DFT results

compound  space group  case  functional  energy of formation [eV]
Cd7HgS7Se  Cm  neutral cadmium vacancy (site 2 of 5), 32-atom cell, μi = μi(pure element)  r2SCAN  4.42
La2Ni2AsP  P-6m2  neutral Ni vacancy (next to 3 As), 24-atom cell, from the pure elements  PBEsol  0.75